First-principles data

We ran PBEsol on r2SCAN+rVV10 geometries on Ruddlesden-Popper-type Sr3Ti2O7 in which Sr is partly replaced by La and Na (2 and 2, respectively, per 2 formula units) (lowest arrangement found, stress-free, space group Cc, the ideal Ruddlesden-Popper cell's axes a ≤ b) (remark: not checked against measurements) and found that its average strontium Born charge along a is 2.37 e, its average Sr Born charge Z* parallel to b is 2.37 e, its average c-axis Born charge of strontium is 3.22 e, its average titanium Born charge along a is 6.35 e, its average Ti Born charge Z* parallel to b is 6.35 e and its average c-axis Born charge of titanium is 4.80 e.
We ran PBEsol on r2SCAN+rVV10 geometries on Mg-substituted perovskite SrTiO3 (1 Mg on Sr sites per 8 formula units) (stress-free, space group Amm2, pseudocubic axes a ≤ b ≤ c) (remark: not checked against measurements) and found that its average strontium Born charge along a is 2.45 e, its average Sr Born charge Z* parallel to b is 2.58 e, its average c-axis Born charge of strontium is 2.58 e, its average magnesium Born charge along a is 2.33 e, its average Mg Born charge Z* parallel to b is 2.21 e and its average c-axis Born charge of magnesium is 2.21 e.